DFT results

hexagonal Zr5Rh3 (P63/mcm)
functional: DFT (r2SCAN)
volume: 19.2 Å³/atom

tetragonal Cs2MgPb (P4/nmm)
functional: DFT (r2SCAN)
density: 3.83 g/cm³
cohesive energy: 1.65 eV/atom
states at Fermi level: 0.77 per eV per atom

monoclinic TiMoBr2Cl4 (C2/m)
functional: r²SCAN+U+rVV10
formation energy: -1.46 eV/atom

tetragonal KFeI4 (P4/nbm)
functional: DFT (r2SCAN)
calculated band gap: 1.18 eV

monoclinic LiBeF3 (C2)
functional: DFT (r2SCAN)
density: 2.11 g/cm³
energy above competing phases: 40 meV/atom
cohesive energy: 4.95 eV/atom

monoclinic Li3NiFeO5 (C2)
functional: DFT (r2SCAN)
remark: the magnetic order is undecided
largest atomic moment: 3.76 μB
magnetisation: 0.00 T
lead of parallel spins over the best other order: -10 meV per magnetic atom

LiMgFeF6 (P-31c)
functional: DFT (r2SCAN)
magnetic moment: 0.00 μB/atom

DyMg3 (Fm-3m)
functional: DFT (PBE)
remark: 4f moments left out
magnetic moment: 0.00 μB/atom

orthorhombic CaYMoO4 (Imma)
functional: r²SCAN+U
largest atomic moment: 1.79 μB
magnetisation: 0.00 T
lead of parallel spins over the best other order: -36 meV per magnetic atom

trigonal SrCaMgP2 (P3m1)
functional: r²SCANh
calculated least direct gap: 2.74 eV
density: 2.73 g/cm³

FeAl3O6 (Cm)
functional: DFT (r2SCAN)
density: 3.92 g/cm³
cohesive energy: 6.05 eV/atom

orthorhombic IO2 (Fdd2)
functional: r²SCAN+D4
calculated band gap: 2.22 eV

hexagonal YMn3B2 (P6/mmm)
functional: DFT (PBE)
magnetic moment: 0.84 μB/atom

Rb3AuO3 (C2/m)
functional: DFT (PBE)
volume: 22.2 Å³/atom

trigonal LiMg2AlF8 (P312)
functional: DFT (r2SCAN)
magnetic moment: 0.00 μB/atom

triclinic Hg3Al2Cl8 (P-1)
functional: r²SCAN+D4
lattice energy: 224.6 kJ/mol

hexagonal LaRhTe (P63mc)
functional: DFT (r2SCAN)
density: 8.33 g/cm³
energy above competing phases: 12 meV/atom
cohesive energy: 5.16 eV/atom
states at Fermi level: 0.187 per eV per atom

tetragonal Eu2IF3 (P4/nmm)
functional: r²SCAN+rVV10
volume: 20.9 Å³/atom

Zr2IBr3 (Pm)
functional: r²SCAN+rVV10
magnetic moment: 0.00 μB/atom

orthorhombic BaCu2SnSe4 (Ama2)
functional: HSEsol
calculated least direct gap: 1.62 eV
density: 5.63 g/cm³
energy above competing phases: -25 meV/atom
measured: band gap = 1.72 eV (orthorhombic), density = 5.501 g/cm³ (orthorhombic, X-ray density)

hexagonal V2FeBe3 (P63/mmc)
functional: DFT (r2SCAN)
magnetic moment: 0.00 μB/atom

rhombohedral Gd2ThO2N2 (R-3m)
functional: DFT (r2SCAN)
density: 9.29 g/cm³
energy above competing phases: 95 meV/atom
cohesive energy: 6.90 eV/atom

Zr2SnC MAX phase
functional: the RPA on formation and cohesion (on PBEsol's orbitals)
remark: from hcp Zr and white Sn
formation energy by the RPA: -0.92 eV per atom

cubic Cs2SiF6 (Fm-3m)
functional: DFT (r2SCAN)
formation energy: -3.43 eV/atom
measured: formation enthalpy = -2801 kJ/mol (298 K)

Co3TiSe4 (P-4)
functional: DFT (r2SCAN)
largest atomic moment: 2.18 μB
magnetisation: 0.00 T

orthorhombic Na4NiOF4 (Pmmn)
functional: r²SCAN+U
formation energy: -2.55 eV/atom

monoclinic CoNi14In7 (Cm)
functional: DFT (r2SCAN)
remark: the magnetic order is undecided
largest atomic moment: 1.82 μB
magnetisation: 0.00 T
size of the spin polarisation at Fermi level: 0.0 %
lead of parallel spins over the best other order: -4 meV per magnetic atom

trigonal CaMg2N2 (P-3m1)
functional: DFT (r2SCAN)
bulk modulus: 111 GPa

Ba2CrRuO6 (P-6m2)
functional: r²SCAN+U
calculated band gap: 1.10 eV

cubic Hf4Ni7Ga4 (P-43m)
functional: DFT (PBE)
formation energy: -0.53 eV/atom

monoclinic SrCa2TeO6 (P21)
functional: DFT (r2SCAN)
density: 4.82 g/cm³
cohesive energy: 5.14 eV/atom

triclinic Li2MoO4 (P-1)
functional: DFT (PBEsol)
magnetic moment: 0.00 μB/atom